Calculated properties

[hybrid DFT (HSE06)] Li2MgZnN2 (space group R3m): mean electron mass = 0.23 electron masses